{"compound": "In4P3Sb", "space_group": "P1", "system": "neutral P vacancy (site 1 of 3), 32-atom cell", "method": "r²SCAN+rVV10", "remark": "doubtful: the moment doesn't fit the electron count, so bands are partly filled on this k-mesh", "total spin magnetic moment of the cell [μB]": 0.667, "largest atomic spin magnetic moment [μB]": 0.071}
{"compound": "Sr₂MnAsO₆", "space_group": "I4/m", "system": "N_O center (site 1 of 2), site fraction 1/24", "method": "PBEsol", "total spin magnetic moment of the cell [μB]": 15, "largest atomic spin magnetic moment [μB]": 3.093}
{"compound": "Mg2GeO4", "space_group": "Fd-3m", "system": "Br substituting for O, 1 in 32", "method": "LDA", "total spin magnetic moment of the cell [μB]": 0.925, "largest atomic spin magnetic moment [μB]": 0.232}
{"compound": "Ra₂AsI", "space_group": "R3̄m", "system": "Iᵢ (q = 0) center, 28-site supercell", "method": "TASK", "total spin magnetic moment of the cell [μB]": 1}
{"compound": "VTaO₄", "space_group": "P2/c", "system": "Taᵢ (q = 0) center, 24-site supercell", "method": "MS-B86bl", "remark": "doubtful", "total spin magnetic moment of the cell [μB]": 7.001, "largest atomic spin magnetic moment [μB]": 2.393}
{"compound": "ScSbO₄", "space_group": "P2₁/c", "system": "V_Sb (q = 0) center, 24-site supercell", "method": "TASK", "total spin magnetic moment of the cell [μB]": 5, "largest atomic spin magnetic moment [μB]": 1.060}
{"compound": "La₃CuO₆", "space_group": "Cmc2₁", "system": "V_O (q = 0) center (site 2 of 4), 40-site supercell", "method": "r2SCAN", "total spin magnetic moment of the cell [μB]": 6, "largest atomic spin magnetic moment [μB]": 0.895}
{"compound": "wolframite-type InVO₄", "space_group": "P2/c", "system": "Zr_In center, site fraction 1/4", "method": "SOGGA11", "total spin magnetic moment of the cell [μB]": 1, "largest atomic spin magnetic moment [μB]": 0.562}
{"compound": "PbGe₄O₉", "space_group": "C2", "system": "V_Ge (q = 0) center (site 1 of 3), 28-site supercell", "method": "LDA", "total spin magnetic moment of the cell [μB]": 0.000, "largest atomic spin magnetic moment [μB]": 0.000}
{"compound": "NdH₂O₂Cl", "space_group": "P2₁/m", "system": "V_O (q = 0) center (site 1 of 2), 24-site supercell", "method": "PBEsol+SOC", "remark": "doubtful", "total spin magnetic moment of the cell [μB]": 11.81, "largest atomic spin magnetic moment [μB]": 2.799, "largest absolute orbital contribution to an atom's magnetic moment [μB]": 2.076}
{"compound": "SrHfV₂O₈", "space_group": "C2/m", "system": "N_O center (site 2 of 3), site fraction 1/32", "method": "PBEsol", "total spin magnetic moment of the cell [μB]": 1, "largest atomic spin magnetic moment [μB]": 0.520}
{"compound": "Ga₃AsSb₂", "space_group": "Pmm2", "system": "V_Sb (q = 0) center (site 2 of 3), 24-site supercell", "method": "r²SCAN+rVV10", "remark": "doubtful: the moment doesn't fit the electron count, so bands are partly filled on this k-mesh", "total spin magnetic moment of the cell [μB]": 0.746, "largest atomic spin magnetic moment [μB]": 0.085}
{"compound": "Nd2Sn2O7", "space_group": "Fd-3m", "system": "S substituting for O (next to 4 Nd), 1 in 28", "method": "r2SCAN", "total spin magnetic moment of the cell [μB]": 24, "largest atomic spin magnetic moment [μB]": 2.684}
{"compound": "SnTeS4", "space_group": "Pmn21", "system": "In substituting for Te, 1 in 4", "method": "LDA", "remark": "doubtful", "total spin magnetic moment of the cell [μB]": 0.000, "largest atomic spin magnetic moment [μB]": 0.000}
{"compound": "HBiSe₂O₆", "space_group": "Cmc2₁", "system": "Mg_Bi center, site fraction 1/4", "method": "LDA", "total spin magnetic moment of the cell [μB]": 0.983, "largest atomic spin magnetic moment [μB]": 0.194}
{"compound": "sodalite-type Ca₄Al₆O₁₃", "system": "Rh_Al center, site fraction 1/12", "method": "rev-vdW-DF2", "total spin magnetic moment of the cell [μB]": 2.001, "largest atomic spin magnetic moment [μB]": 1.252}
{"compound": "L12 Pt3Sn", "space_group": "Pm-3m", "system": "Re substituting for Sn, 1 in 8", "method": "HSE06", "remark": "doubtful", "total spin magnetic moment of the cell [μB]": 2.717}
{"compound": "Cs₃MoO₃F₃", "space_group": "R3", "system": "Nb_Mo center, site fraction 1/4", "method": "r2SCAN", "total spin magnetic moment of the cell [μB]": 1, "largest atomic spin magnetic moment [μB]": 0.338}
{"compound": "CsCu3O2", "space_group": "P-3m1", "system": "Pt substituting for Cu, 11.1% Pt", "method": "r²SCAN+rVV10", "remark": "doubtful: the moment doesn't fit the electron count, so bands are partly filled on this k-mesh", "total spin magnetic moment of the cell [μB]": 0.825, "largest atomic spin magnetic moment [μB]": 0.221}
{"compound": "Mg₂V₂O₇", "space_group": "C2/m", "system": "P_O center (4-fold site), site fraction 1/21", "method": "LDA", "total spin magnetic moment of the cell [μB]": 1, "largest atomic spin magnetic moment [μB]": 0.288}
{"compound": "Pb₃Sn₃S₄Se₂", "space_group": "P3m1", "system": "Pb_Se (q = 0) center (next to 6 Sn), 36-site supercell", "method": "N12", "remark": "doubtful", "total spin magnetic moment of the cell [μB]": 0.436, "largest atomic spin magnetic moment [μB]": 0.043}
{"compound": "CrPd₁₄Te", "space_group": "P4/mmm", "system": "V_Pd (q = 0) center (site 2 of 5), 32-site supercell", "method": "PBEsol", "remark": "doubtful", "total spin magnetic moment of the cell [μB]": 5.655}
{"compound": "YPdAs", "space_group": "P31m", "system": "V_As (q = 0) center (next to 3 Pd and 6 Y), 27-site supercell", "method": "PBEsol", "remark": "doubtful", "total spin magnetic moment of the cell [μB]": 0.131, "largest atomic spin magnetic moment [μB]": 0.006}
{"compound": "Ca₅MnSe₆", "space_group": "C2/m", "system": "Mnᵢ (q = 0) center, 36-site supercell", "method": "r2SCAN", "total spin magnetic moment of the cell [μB]": 18.07, "largest atomic spin magnetic moment [μB]": 4.580}
{"compound": "VAl4O7", "space_group": "Cmcm", "system": "neutral Al vacancy (site 2 of 2), 48-atom cell", "method": "r²SCAN+D3(BJ)", "total spin magnetic moment of the cell [μB]": 9, "largest atomic spin magnetic moment [μB]": 2.381}
{"compound": "K₂CdN₁₂", "space_group": "C2/m", "system": "V_N (q = 0) center (site 4 of 6), 45-site supercell", "method": "r2SCAN", "total spin magnetic moment of the cell [μB]": 1, "largest atomic spin magnetic moment [μB]": 0.167}
{"compound": "cubic CaSiO₃ perovskite", "space_group": "Pm3̄m", "system": "Mo_Si center, site fraction 1/8", "method": "PBEsol", "total spin magnetic moment of the cell [μB]": 2}
{"compound": "Y2C3N6", "space_group": "C2/m", "system": "Mn substituting for Y, 1 in 6", "method": "PBEsol", "total spin magnetic moment of the cell [μB]": 4, "largest atomic spin magnetic moment [μB]": 3.471}
{"compound": "Hf3ZrO8", "space_group": "Pm", "system": "P substituting for O (site 2 of 8), 1 in 16", "method": "r2SCAN", "total spin magnetic moment of the cell [μB]": 1, "largest atomic spin magnetic moment [μB]": 0.425}
{"compound": "KNaAu₂Se₂", "space_group": "Amm2", "system": "Se_Au (q = 0) center, 24-site supercell", "method": "BLYP", "total spin magnetic moment of the cell [μB]": 0.987, "largest atomic spin magnetic moment [μB]": 0.173}
{"compound": "RbSnCl₂I", "space_group": "P1̄", "system": "Rbᵢ (q = 0) center, 30-site supercell", "method": "PBEsol", "total spin magnetic moment of the cell [μB]": 1, "largest atomic spin magnetic moment [μB]": 0.138}
{"compound": "orpiment (As₂S₃)", "space_group": "P2₁/c", "system": "Sb_S center (site 1 of 3), site fraction 1/24", "method": "rSCAN", "total spin magnetic moment of the cell [μB]": 1, "largest atomic spin magnetic moment [μB]": 0.303}